Computed values

Mg4In3 in No. 139 by DFT-r2SCAN -> electrons per atom (filled shells, In 5s) 1.5, band centre from the Fermi level (filled shells, In 5s) -5.32 eV, electrons per atom (filled shells, In 5p) 2.8, band centre from the Fermi level (filled shells, In 5p) -2.86 eV